Computed values

Task: estimate the DFT (PBEsol) result for the (010) AlAg2 surface in P2_1/m (8.9 Å film).
Answer: electronic DOS in a window of about ±0.2 eV centered on the Fermi energy 0.293 states/eV per atom